Computed values

Task: estimate the HSE06 on r2SCAN geometries result for an added Mn atom in a-Al$_2$O$_3$ (mean of per-cell minimum-energy sites) (remark: not checked against measurements; a learned potential made the glass).
Answer: (3+/2+) triple donor level above the valence band 1.10 eV

Q: What does DD-RSH-CAM give for Li on Zr's site in ZrSiO4 in I41/amd?
A: The (1−/3−) transition level above the valence band is 2.74 eV and the (1−/3−) transition level below the conduction band is 5.26 eV.

Q: What does HSE give for Pb substituting for Mg in B1 magnesium oxide (total spin moment of 0 μB in the +2 charge state and 1 μB in the +1 charge state)?
A: The (2+/1+) double donor level above the valence band is 2.95 eV and the (2+/1+) double donor level below the conduction band is 3.59 eV.

Task: estimate the r2SCAN with HSE06 band edges result for the Ag interstitial in α-gallium(III) oxide in R$\bar{3}$c (remark: a lower state may be missing; less sure for a partly filled d or f shell; the host's gap may be too narrow).
Answer: (2+/1+) double donor level above the valence band 1.99 eV and (2+/1+) double donor level below the conduction band 2.65 eV

Task: estimate the DD-RSH-CAM result for the Fe interstitial in B-niobium(V) oxide in C2/c (remark: a lower state may be missing; less sure for a partly filled d or f shell; a charge may not be stable; this method missed its lab check).
Answer: (2+/1+) double donor level above the valence band 4.28 eV, (2+/1+) double donor level below the conduction band 0.53 eV, (1+/0) donor level above the valence band 4.49 eV and (1+/0) donor level below the conduction band 0.33 eV

Task: estimate the r²SCAN result for the Ti–H complex (Ti$_\text{Si}$–H$_\text{i}$) in 4H-silicon carbide in P6$_3$mc (quasi-cubic (k) Si site, total magnetic moment 1 μB for q = 0 and 0 μB for q = -1, metastable configuration for q = 0) (remark: one charge is never the lowest (negative U); this method missed its lab check).
Answer: (0/1−) acceptor level above the valence band 0.45 eV and (0/1−) acceptor level below the conduction band 2.16 eV

Task: estimate the G0W0@r2SCAN + r2SCAN+rVV10 relaxation energies result for Ir substituting for Cd in zinc-blende cadmium telluride in F$\bar{4}$3m (remark: spin-orbit coupling matters here, and is left out; less sure for a partly filled d or f shell; a charge may not be stable; a doubtful quasiparticle; not converged with the cell's size; not checked against measurements).
Answer: (2+/1+) double donor level above the valence band 0.40 eV

Q: What does HSE give for Ir substituting for Pb in tetragonal PTO in P4mm (remark: spin-orbit coupling matters here, and is left out; less sure for a partly filled d or f shell; a charge may not be stable; the host's gap is unsure)?
A: The (3+/2+) triple donor level above the valence band is 0.10 eV and the (3+/2+) triple donor level below the conduction band is 3.02 eV.

Q: What does HSE give for the Si–H complex (Si$_\text{Ga}$–H$_\text{i}$) in hexagonal gallium nitride (total spin moment of 1 μB in the +1 charge state and 0 μB in the 0 charge state) (remark: one charge is never the lowest (negative U); the pair isn't bound at some charges)?
A: The (1+/0) donor level above the valence band is 1.31 eV and the (1+/0) donor level below the conduction band is 1.90 eV.

Q: What does HSEsol give for the Sc–H complex (Sc$_\text{Hf}$–H$_\text{i}$) in monoclinic hafnia (most stable geometry for each charge state) (remark: the pair may not be bound; not checked against measurements)?
A: The (0/2−) transition level above the valence band is 4.43 eV, the ∂(ε(0/-2) − E$_{VBM}$)/∂P is 25 meV/GPa and the rate of change with pressure of E$_C$ − E$_T$ for the (0/-2) level is -14 meV/GPa.

Q: What does r²SCAN give for S substituting for O in HZO in Pc (at an O site coordinated by 1 Hf and 2 Zr (mean distance 2.11 Å), magnetic moment 0 μB in charge state 0 and 1 μB in charge state -1, metastable configuration in charge state 0) (remark: this method missed its lab check)?
A: The (0/1−) acceptor level above the valence band is 4.42 eV and the (0/1−) acceptor level below the conduction band is 0.04 eV.

Task: estimate the HSE result for Ir substituting for Mg in Mg$_3$CdTe$_4$ in P$\bar{4}$3m (ordered phase of the alloy) (remark: spin-orbit coupling matters here, and is left out; less sure for a partly filled d or f shell; a charge may not be stable; the host's gap may be too narrow).
Answer: (2+/1+) double donor level above the valence band 0.20 eV and (2+/1+) double donor level below the conduction band 2.56 eV

Q: What does HSE give for Ni substituting for B in zinc-blende boron nitride (total spin moment of 2 μB in the -1 charge state and 1 μB in the -2 charge state)?
A: The (1−/2−) double acceptor level above the valence band is 5.12 eV and the (1−/2−) double acceptor level below the conduction band is 0.67 eV.

Task: estimate the HSE result for Ge on Al's site next to La on Al's site in α-Al2O3 in R-3c (in its lowest form at each charge) (remark: not checked against measurements).
Answer: (2+/1+) double donor level above the valence band 0.50 eV, ∂(ε(+2/+1) − E$_{VBM}$)/∂P -7 meV/GPa and rate of change with pressure of E$_C$ − E$_T$ for the (+2/+1) level 58 meV/GPa

Task: estimate the HISS result for Y substituting for Ti in rutile titanium dioxide in P4$_2$/mnm (total spin moment of 1 μB in the 0 charge state and 0 μB in the -1 charge state) (remark: depends on the cell's size; the host itself traps this carrier about as well; this method missed its lab check).
Answer: (0/1−) acceptor level above the valence band 0.80 eV and (0/1−) acceptor level below the conduction band 3.35 eV

Q: What does HSE give for Sb on Mg's site in MgAl2O4 spinel in Fd-3m (remark: the host's gap may be too narrow)?
A: The (3+/2+) triple donor level above the valence band is 2.38 eV, the (3+/2+) triple donor level below the conduction band is 4.81 eV, the (2+/1+) double donor level above the valence band is 2.76 eV, the (2+/1+) double donor level below the conduction band is 4.42 eV, the (1+/0) donor level above the valence band is 5.40 eV and the (1+/0) donor level below the conduction band is 1.78 eV.

Task: estimate the dielectric-dependent range-separated hybrid r2SCAN result for free-standing 2H-WSe$_2$ monolayer containing Si_W beside V_Se (remark: such values missed their lab check).
Answer: (1−/2−) double acceptor level above the valence band 2.75 eV, (1−/2−) double acceptor level below the conduction band -0.17 eV and (-1/-2) charge transition level relative to the vacuum level -3.02 eV

Q: What does DD-r2SCAN give for Al on Si's site next to B on Si's site in beta-Si3N4 in P63/m (in its lowest form at each charge) (remark: its two charges lie on unlike sites or axes; not checked against measurements)?
A: The (0/1−) acceptor level above the valence band is 1.32 eV, the ∂(ε(0/-1) − E$_{VBM}$)/∂P is -10 meV/GPa and the rate of change with pressure of E$_C$ − E$_T$ for the (0/-1) level is 24 meV/GPa.

Task: estimate the r2SCAN+rVV10 result for the F-on-S substitutional defect in suspended monolayer 2H-MoS$_2$ subjected to 2% equibiaxial tension (remark: such values missed their lab check).
Answer: (1+/0) donor level above the valence band 0.60 eV, (1+/0) donor level below the conduction band 0.69 eV and (+1/0) charge transition level relative to the vacuum level -5.41 eV

Task: estimate the HSE result for the B–S complex (B$_\text{Si}$–S$_\text{Si}$) in diamond cubic silicon (most stable geometry for each charge state).
Answer: (1+/0) donor level above the valence band 0.84 eV, ∂(ε(+1/0) − E$_{VBM}$)/∂P -7 meV/GPa and rate of change with pressure of E$_C$ − E$_T$ for the (+1/0) level -11 meV/GPa

Task: estimate the DD-RSH-CAM result for C on O's site in Dy2O3 in Ia-3 (remark: an unsure finite-size correction; the host's gap may be too wide; 4f levels left out).
Answer: (6+/4+) transition level above the valence band 2.43 eV and (6+/4+) transition level below the conduction band 4.29 eV

Task: estimate the HSE result for the C–Li complex (C$_\text{O}$–Li$_\text{i}$) in alpha-quartz silica (M$_{tot}$ = 2 μ_B at q = +1, M$_{tot}$ = 1 μ_B at q = 0, metastable state at q = +1) (remark: the pair isn't bound at some charges).
Answer: (1+/0) donor level above the valence band 1.73 eV and (1+/0) donor level below the conduction band 6.09 eV

Q: What does DD-r2SCAN give for Ti on Zn's site in zinc-blende ZnSe in F-43m (in its lowest form at each charge) (remark: not checked against measurements)?
A: The (2+/1+) double donor level above the valence band is 0.45 eV, the ∂(ε(+2/+1) − E$_{VBM}$)/∂P is -29 meV/GPa and the rate of change with pressure of E$_C$ − E$_T$ for the (+2/+1) level is 99 meV/GPa.

Q: What does HSE give for As substituting for O in ordered inverse spinel zinc orthostannate in P4$_1$22 (8d lattice site, coordination shell of 3 zinc and 1 tin atoms, mean neighbour distance 2.04 Å) (remark: the host's gap may be too narrow; not checked against measurements)?
A: The (5+/3+) transition level above the valence band is 1.74 eV and the (5+/3+) transition level below the conduction band is 1.57 eV.

Task: estimate the DD-RSH-CAM result for the Ru interstitial in stibnite antimony sulfide in Pnma (remark: a lower state may be missing; less sure for a partly filled d or f shell; a charge may not be stable; an unsure finite-size correction; this method missed its lab check).
Answer: (6+/3+) transition level above the valence band 0.14 eV and (6+/3+) transition level below the conduction band 1.67 eV

Q: What does HSE give for Mo on Zn's site in MgZnO2 in Pmc21 (an ordered alloy) (remark: less sure for a partly filled d or f shell; a charge may not be stable; the host's gap may be too narrow)?
A: The (4+/3+) transition level above the valence band is 0.24 eV and the (4+/3+) transition level below the conduction band is 3.62 eV.

Q: What does r2SCAN with HSE06 band edges + a hydrogenic model with r2SCAN's band mass give for the Li interstitial in tetragonal BTO (remark: the perfect host is probably unstable at 0 K; a lower state may be missing; the host's gap is unsure)?
A: The (1+/0) donor level above the valence band is 3.31 eV and the (1+/0) donor level below the conduction band is 0.00 eV.

Task: estimate the DD-r2SCAN result for Zn substituting for Zr in monoclinic zirconium dioxide (total spin moment of 0 μB in the 0 charge state and 1 μB in the -1 charge state) (remark: one charge is never the lowest (negative U)).
Answer: (0/1−) acceptor level above the valence band 1.93 eV and (0/1−) acceptor level below the conduction band 4.08 eV

Q: What does r²SCAN give for Ag substituting for Ga in CuAu-I ordered InGaAs$_2$ in P$\bar{4}$m2 (total spin moment of 1 μB in the -1 charge state and 0 μB in the -2 charge state) (remark: one charge would lose its carrier to a band; this method missed its lab check)?
A: The (1−/2−) double acceptor level above the valence band is 0.40 eV and the (1−/2−) double acceptor level below the conduction band is -0.10 eV.

Task: estimate the r2SCAN with HSE06 band edges result for Pt substituting for In in InAl$_7$N$_8$ in Cm (ordered phase of the alloy) (remark: spin-orbit coupling matters here, and is left out; less sure for a partly filled d or f shell; the host's gap may be too narrow).
Answer: (1−/2−) double acceptor level above the valence band 3.66 eV and (1−/2−) double acceptor level below the conduction band 0.87 eV

Task: estimate the HISS result for Cr substituting for La in hexagonal lanthana (total spin moment of 0 μB in the +3 charge state and 1 μB in the +2 charge state) (remark: this method missed its lab check).
Answer: (3+/2+) triple donor level above the valence band 0.92 eV and (3+/2+) triple donor level below the conduction band 4.98 eV

Q: What does DD-RSH-CAM give for the Li interstitial in body-centered tetragonal niobium dioxide in I4$_1$/a (remark: a lower state may be missing; a less sure level; may be too deep; may be too shallow; this method missed its lab check)?
A: The (1+/0) donor level above the valence band is 1.28 eV and the (1+/0) donor level below the conduction band is 0.24 eV.